ThSb2(100) surface (P4/nmm, No. 129), 8.7 Å thick film | r2SCAN | density of states within about 0.2 eV of the Fermi level 0.613 states/eV per atom
WNbSi4(010) surface (P21/m, No. 11), 4.6 Å thick film | PBEsol | surface energy 2.3 J/m2
rock-salt BaO (Fm-3m), Cl substituting for O, 1 in 16 | r2SCAN (remark: doubtful: the moment doesn't fit the electron count, so bands are partly filled on this k-mesh) | net spin moment of the cell 0.767 μB | largest spin moment on one atom 0.009 μB
Mg3Ag (Immm) | MACE-MPA-0 (machine-learned potential) | elastic Debye temperature 252.3 K
GaIn2Se2S, 2D form | PBEsol | ionization energy 6.1 eV
Al3ScO6 (R3, No. 146), V_Al^{0} center (site 1 of 3), 40-atom host supercell, chemical potentials taken from the elemental phases | PBEsol | defect formation energy 12.2 eV
MnRb2S2 (Ibam, No. 72) | LDA+U | largest spin moment on one atom 4.443 μB
GaInS2 (P63mc, No. 186), 2D form, 1 monolayer | r2SCAN+D4 (remark: doubtful) | electron affinity 4.4 eV
Al2NP(11-20) surface (P3m1, No. 156), 10.5 Å thick film | PBE | ionization energy 5.0 eV
Al5Cu4Fe(101) surface (P4/mmm, No. 123), 11.5 Å thick film | PBEsol (remark: doubtful) | density of states within about 0.2 eV of the Fermi level 0.409 states/eV per atom
Pt2NbSe6 (P-3m1, No. 164) | rev-vdW-DF2 (remark: doubtful) | lattice constant c 16.60 Å
Sn2Hf2TeS3Se4, 2D form | RPBE (remark: doubtful) | ionization energy 5.9 eV